DFT results

B2 CoHf (ISPIN = 1) was studied in r2SCAN, where its crystallographic density Dx equals 12.86 g cm⁻³, its cohesive energy of the solid equals 5.77 eV per atom and its total density of states (TDOS) at EF equals 1.11 per eV per atom.

La6O12W (R-3) was studied in r2SCAN, where its crystallographic density Dx equals 6.59 g cm⁻³, its decomposition energy (negative if stable) equals -14 meV per atom and its cohesive energy of the solid equals 6.96 eV per atom.

Within r²SCAN+U, FeO3Ti (Cc) is found to have a crystallographic density Dx of 4.78 g cm⁻³ and a decomposition energy (negative if stable) of 25 meV per atom. As measured, FeO3Ti (ilmenite, R-3) has a density of 4.8 g/cm³ (specific gravity).

calcium ferrite-type Al2MgO4 (Pnma) was studied in r2SCAN, where its crystallographic density Dx equals 3.96 g cm⁻³, its decomposition energy (negative if stable) equals 91 meV per atom and its cohesive energy of the solid equals 6.06 eV per atom. Experimentally, Al2MgO4 (Fd-3m) has a cohesive energy of 6.101 eV per atom. Experimentally, Al2MgO4 (spinel, Fd-3m) has a density of 3.58 g/cm³.

Within r²SCAN+rVV10, Rb2SSe2 (Cmc21) is found to have a crystallographic density Dx of 3.69 g cm⁻³, a decomposition energy (negative if stable) of 32 meV per atom and a cohesive energy of the solid of 2.97 eV per atom.

Within r²SCAN+rVV10, MoO4Zr (P2/c) is found to have a crystallographic density Dx of 5.84 g cm⁻³, a decomposition energy (negative if stable) of 151 meV per atom and a cohesive energy of the solid of 6.72 eV per atom.

CNbTi (Imma) was studied in r2SCAN, where its crystallographic density Dx equals 6.20 g cm⁻³, its decomposition energy (negative if stable) equals 92 meV per atom, its cohesive energy of the solid equals 6.84 eV per atom and its total density of states (TDOS) at EF equals 0.63 per eV per atom.

Within r2SCAN, NaBi3O4Br2 (Amm2) is found to have a crystallographic density Dx of 7.38 g cm⁻³, a decomposition energy (negative if stable) of -28 meV per atom and a cohesive energy of the solid of 3.60 eV per atom.

HgC2NH8Br3 (P21/m) was studied in r²SCAN+rVV10, where its crystallographic density Dx equals 3.78 g cm⁻³, its decomposition energy (negative if stable) equals 30 meV per atom and its cohesive energy of the solid equals 3.34 eV per atom.

Within r2SCAN, ThNi (Pnma) is found to have a crystallographic density Dx of 11.27 g cm⁻³, a decomposition energy (negative if stable) of -8 meV per atom, a cohesive energy of the solid of 5.68 eV per atom and a total density of states (TDOS) at EF of 0.80 per eV per atom.

Within r²SCAN+U, Ba7CuO48Ru16 (Cm) is found to have a crystallographic density Dx of 5.25 g cm⁻³ and a decomposition energy (negative if stable) of 30 meV per atom.

Sc2Fe3Os (P63/mmc) was studied in r2SCAN, where its crystallographic density Dx equals 8.21 g cm⁻³, its decomposition energy (negative if stable) equals 19 meV per atom, its cohesive energy of the solid equals 5.27 eV per atom and its total density of states (TDOS) at EF equals 0.34 per eV per atom.